MS-B86bl predicts that CaPtP [P63/mmc] has a theoretical band gap of 0.00 eV.
DFT (PBEsol) predicts that Heusler TiPd2Sn has a formation energy of -0.64 eV per atom.
r2SCAN meta-GGA gives K2ScInO4 [P2/m] (remark: without LO-TO splitting) a highest zone-center phonon frequency of 523 cm⁻¹.
DFT (PBEsol) predicts that AgCuZn2 [I-4m2] has a bulk modulus of 123 GPa.
HSE12 predicts that BaNi2P2 [I4/mmm] ((001) in-plane biaxial strain of +3.6%) has a volume of 19.3 Å³ per atom.
DFT (PBEsol) predicts that Rh2CuAl [Fm-3m] has a formation energy of -0.52 eV per atom.
r2SCAN meta-GGA predicts that bcc Au has a mean distance to the nearest neighbour of 2.836 Å, a lattice constant a of 3.275 Å and a mean distance from the Au site to its 8 nearest neighbours of 2.836 Å.
MS-B86bl gives B3PAsSb [P3m1] ((0001) in-plane biaxial strain of -2.25%) a volume of 14.0 Å³ per atom.
DFT-LDA predicts that ordered Mg0.8Zn0.2O [I4/m] ((100) in-plane biaxial strain of +1%) has a theoretical band gap of 3.46 eV.
DFT (PBEsol) predicts that Mg2EuAs2 [P-3m1] (-1.5% biaxial strain in the (0001) plane) has a net magnetic moment of 1.40 μB per atom.
DFT (PBEsol) predicts that Ti4WV3C4 [R3m] has a lowest optical phonon at the zone centre (negative if imaginary) of 143.8 cm⁻¹.
DFT (PBEsol) predicts that AlHf4N4 [I4/m] (P = 4 GPa) has a density of states within about 0.2 eV of the Fermi level of 0.402 states/eV per atom.
DFT (PBEsol) gives Ca4AsSe2Cl [I4/mmm] (remark: doubtful) a mean electronic relative permittivity of 6.287, a mean lattice thermal conductivity at 300 K of 7.069 W/(m K), a lattice thermal conductivity across the c axis at 300 K of 8.271 W/(m K), a lattice thermal conductivity along the c axis at 300 K of 4.665 W/(m K), a mean lattice thermal conductivity at 300 K with a single isotope of each element of 7.261 W/(m K) and a long-wavelength refractive index (mean over directions) of 2.507.
r2SCAN meta-GGA predicts that Ir3CuAl4 [P4/mmm] has a theoretical band gap of 0.00 eV.
DFT (PBEsol) predicts that Li2SiF6 [P-31m] (remark: doubtful) has a hole mass (harmonic mean over directions) of 6.368 m_e.
TM predicts that KLiTlTaSe4 [I222] (remark: doubtful) has a mean electron effective mass of 0.89 electron masses.
When In0.5Ga0.5P (phase not stated) is measured, the band gap is 1.86 eV (lattice-matched to GaAs; varies with ordering). rev-vdW-DF2 gives ordered In0.5Ga0.5P [Cm] a theoretical band gap of 0.79 eV.
HSE06 hybrid DFT predicts that YHf2Ir2 [Fmmm] has a density of states within about 0.4 eV of the Fermi level of 0.629 states/eV per atom and a highest zone-centre vibration of the computed cell of 203.0 cm⁻¹.
r²SCANh predicts that ZnHfN2 [R-3m] has a volume of 11.0 Å³ per atom.
SevenNet-0 (machine-learned potential) predicts that SrCdS2O8 [R-3] has an elastic constant C44 of 27.31 GPa, a Poisson's ratio (Hill average) of 0.313, a longitudinal speed of sound in a polycrystal of 4.556 km/s, a transverse speed of sound in a polycrystal of 2.377 km/s and an elastic Debye temperature of 335.6 K.
HSE06 hybrid DFT gives AgBiSTe [R3m] (on the lattice of NaBiSTe) a theoretical band gap of 1.07 eV.
DFT (PBEsol) gives AgAl4 [C2/m] a volume of 16.3 Å³ per atom.
PBEsol+D3 gives NaGaAs [C2/m] (strained +3.38% in shear between [001] and [010]) (remark: without LO-TO splitting) a highest zone-center phonon frequency of 274 cm⁻¹.
BEEF-vdW gives Mg3Ru2Ag [P4/mmm] a volume of 16.9 Å³ per atom.
PET-OMAD-S+D3(BJ) (machine-learned potential) predicts that Ba6ZrSe8 [Fm-3m] has a Poisson's ratio (Hill average) of 0.267, a longitudinal speed of sound in a polycrystal of 3.690 km/s, a transverse speed of sound in a polycrystal of 2.079 km/s and an elastic Debye temperature of 212.0 K.
PBEsol+SOC predicts that Sc10CuAu [I4/mmm] has a net magnetic moment of 0.24 μB per atom.
DFT (PBEsol) predicts that MgCdPbZnSe4 [I-4] has a mean electron effective mass of 0.45 electron masses.
HSE06 hybrid DFT predicts that Ga3Al3P2Sb4 [P3m1] (+0.75% uniaxial strain along [11-20]) has a theoretical band gap of 0.18 eV.
r2SCAN meta-GGA predicts that YPt [Cmcm] has a theoretical band gap of 0.00 eV.
optB88-vdW predicts that RhPdCuAl [F-43m] has a density of states within about 0.2 eV of the Fermi level of 0.261 states/eV per atom and a mean Fermi velocity of 6.715 10⁵ m/s.
HSE06+D3(BJ) gives VZr2Se5S [Cm] a volume of 22.0 Å³ per atom.
r2SCAN meta-GGA gives Ti2AgNiAl2 [P-6m2] a volume of 15.1 Å³ per atom.